r2SCAN+rVV10 with HSE06 band edges predicts that a substitutional Tm impurity at the Sn site in alpha-tin monoselenide (growth conditions giving the lowest defect formation energy) has an E_form at the VBM (q = +1) of 0.56 eV and an E_form at the VBM (q = 0) of 1.60 eV.
r2SCAN+rVV10 gives the (111) surface of KSn(C2O4)F (P21/c) (ending in Sn over half a plane of O, O, F and K) a half the trace of the surface stress tensor (tensile positive) of 0.2 N/m.
r²SCAN predicts that the (101) surface of LaMnSiN (P4/nmm) (ending in La over Mn) has a work function of 2.55 eV.
r²SCAN predicts that the (010) surface plane of BHf3N2 (Immm, No. 71) (outermost layer BHf3N2, subsurface BHf3N2) has a half the trace of the surface stress tensor (tensile positive) of 3.2 N/m.
r²SCAN gives electron self-trapping in ilmenite-type lithium niobate (R-3, No. 148) a trapping energy E_trap of 0.84 eV, an Ec − Et of 2.10 eV, a structural distortion energy ΔE_dist of 1.26 eV and a hopping energy barrier E_hop of 0.16 eV.
r²SCAN predicts that the (100) surface plane of AuCuSe4 (P2_1/m, No. 11) (outermost layer Cu, subsurface Se) has an E_surf of 0.40 J m-2.
r²SCAN predicts that the (101) surface plane of ThCr2Si2-type Co2P2Sr (outermost layer P, subsurface Co) has a sphere-integrated magnetisation of the outermost cobalt atoms of 1.02 Bohr magnetons.
r2SCAN+rVV10 with HSE06 band edges predicts that a substitutional Mg impurity at the Sc site in SbScSe3 (P2_1/m, No. 11) has a (0/-) acceptor level above the valence band of 0.03 eV and a (0/-) acceptor level below the conduction band of 1.10 eV.
r2SCAN+rVV10 gives Bi2STe2 (R-3m, No. 166) an energy of exfoliation of 18.1 meV/Å², a per-atom exfoliation energy of 57 meV atom⁻¹ and a monolayer IP of 5.67 eV.
PBE0 gives a substitutional Ta impurity at the Hf site paired with a substitutional Si impurity at the Hf site in HZO (Pc, No. 7) (long-range-ordered alloy) (remark: some electrons of Si_Hf–Ta_Hf(-4) may be the host's own; Si_Hf–Ta_Hf(-4) may not be converged; some electrons of Si_Hf(-2) may be the host's own) a pairing energy for Si_Hf′′ + Ta_Hf′′ ⇌ (Si_Hf-Ta_Hf)′′′′ (positive means attraction) of -0.15 eV.
r²SCAN gives the (101) surface plane of Co2Y6Zn (Immm, No. 71) (outermost layer a half layer of Zn, subsurface YCo) a sphere-integrated magnetisation of the outermost cobalt atoms of 1.29 Bohr magnetons.
r²SCAN gives the (111) surface of half-Heusler TiRhSb (F-43m) (ending in Sb over Rh) a work function of 4.66 eV.